Computed values

Within vdW-DF3-opt2, Ir2AgRu4 (#44) (6 GPa) is found to have a DOS near E_F (about ±0.2 eV) of 0.973 states/eV per atom.
Within r²SCAN, Ta4SnC2Se (#187) (under uniaxial strain of -1.5% in the [1-100] direction) is found to have a DOS near E_F (about ±0.2 eV) of 0.376 states/eV per atom and a uniaxial normal stress (compression negative) of -2.310 GPa.
Within LDA, ScAl2B6 (#191) is found to have a DOS near E_F (about ±0.2 eV) of 0.181 states/eV per atom.
Ge2Si2C (#44) (under biaxial strain of -3.6% in the (100) plane) was studied in r²SCAN, where its DOS near E_F (about ±0.2 eV) equals 0.059 states/eV per atom, its energy relative to the unstrained structure equals 32.94 meV/atom and its direction-averaged in-plane stress σ_ip (positive for tension) equals -8.852 GPa.
WTa2S2Te4 (#156) was studied in vdW-DF-cx, where its DOS near E_F (about ±0.2 eV) equals 0.935 states/eV per atom.
Hf4FeCuP2 (#6) was studied in PBEsol, where its DOS near E_F (about ±0.2 eV) equals 0.637 states/eV per atom.
Ag4Sb (#12) was studied in optB86b-vdW, where its DOS near E_F (about ±0.2 eV) equals 0.284 states/eV per atom.
Within PBEsol, Y3NiAg2 (#123) is found to have a DOS near E_F (about ±0.2 eV) of 0.774 states/eV per atom, a G_VRH of 32.80 GPa, a Young's modulus (Voigt–Reuss–Hill average) of 86.64 GPa, a C11 of 127.1 GPa, a C12 of 52.07 GPa and a C13 of 62.34 GPa.
Within LDA, ordered Ga0.5Al0.5As (#186) (remark: doubtful) is found to have a DOS near E_F (about ±0.2 eV) of 0.115 states/eV per atom.
Ta2AgO6 (#2) (in the unit cell of V2AgO6) was studied in TM (remark: doubtful: a missing or small moment may come from starting with too little spin, or none), where its DOS near E_F (about ±0.2 eV) equals 0.469 states/eV per atom.
Within OFR2, YNi2Zn (#51) ([100], [001] shear strain component = +2.4%) is found to have a DOS near E_F (about ±0.2 eV) of 0.703 states/eV per atom.
Within OFR2, Pt7Pb (Fm-3m) is found to have a DOS near E_F (about ±0.2 eV) of 1.140 states/eV per atom.